DFT results

Compound; System; Functional; Remark; Local s spin magnetization inside the PAW sphere [electrons]; p-electron spin moment of the atom within its PAW sphere [electrons]
amorphous InGaZnO4 (cooled at 270 K/ps); "O atom (neighbours Zn at 1.92 Å (which has 3 O), Zn at 1.93 Å (4 O), Zn at 1.94 Å (5 O), Zn at 2.19 Å (5 O); 3.39 Å from the defect) at an O vacancy (charge +1; the missing O was bonded to 1 In, 1 Ga and 2 Zn; nearest metals Ga at 1.6 Å, Zn at 2.1 Å, In at 2.3 Å, Zn at 2.7 Å and Ga at 3.4 Å)"; LAK on r2SCAN geometries; "a learned potential made the glass; the structure isn't a minimum in HSE06; this form is never the stable one in HSE06"; 0.003; 0.054